We ran DFT (PBE) on La2FeAl3 (R-3m) and found that its density is 5.383 g cm⁻³, its mean distance to the closest neighbouring atom is 2.963 Å, its lattice parameter a is 5.696 Å, its cell length c is 13.65 Å and its average of the 16 shortest interatomic distances from the La site is 3.353 Å.